At the HSE level, CsScO2 (space group R-3m) shows a calculated least direct gap of 4.08 eV.
According to r2SCAN (Freysoldt), 3-fold coordinated VO with a neighboring Sr atom in HfO₂ for Δμ(O) = −4 eV (remark: Fermi level 2 eV below the conduction edge) has a formation energy of 2.82 eV.
At the r²SCAN level, the (103) surface of HfNi2Si2 (space group I4/mmm) (no spin) shows a surface energy of 1.8 J/m2.
At the r2SCAN+rVV10 level, the (100) facet of thorium monosulfide (space group Fm3̄m, #225) shows a surface energy of 1.2 J/m2.
At the r2SCAN+rVV10 level, the (010) facet of stibioclaudetite (SbAsO₃) shows a semilocal ionisation energy of 5.97 eV and a semilocal electron affinity of 2.29 eV.
According to r2SCAN+rVV10, ThGe (space group Fm-3m) has a calculated band gap of 0.0 eV.
According to LDA, NbC on GaN with a 14-plane AlN interlayer (strain −2%, indium in plane no. 4 of the channel) (remark: planes in order from the GaN) has a sheet density of 25.3 10¹²/cm², a mean barrier height of 2.23 eV, a least buckling of a nitride plane of 0.58 Å, a depth of the electron gas of 7.69 Å and a subband splitting of 1.15 eV.
According to r²SCAN, the (10-1) surface of ZnAl2Rh2O7 (space group P-1) has an ionization energy of 6.0 eV.